Within LAK on r2SCAN geometries, a Zn atom (bonded to 4 O at 1.91 to 2.06 Å) in a-InGaZnO₄ at a low density of 5.53 g/cm³ (pristine structure from quench run 6) (remark: such values missed their lab check; a learned potential made the glass) is found to have a quadrupole coupling C_Q of ⁶⁷Zn of -24.1 MHz.